Simulation summary

| compound | symmetry | functional | shortest Mn–Rh distance [Å] | shortest Rh–Zn distance [Å] | shortest Rh–Sn distance [Å] |
|---|---|---|---|---|---|
| tetragonal MnRh4Zn2Sn | P4/mmm | r²SCAN | 2.63 | 2.63 | 2.66 |